DFT results

1. Re2MgSr4O12 [R-3m]: DFT (r2SCAN) minimum Re–O interatomic distance 1.83 angstrom, minimum Mg–O interatomic distance 2.04 angstrom, minimum Sr–O interatomic distance 2.66 angstrom
2. Ga2Te5 [I4/m]: HSE06 + spin-orbit coupling undoped conductivity σ divided by scattering time τ at 900 K 0.0031 ×10¹⁸ per Ω m s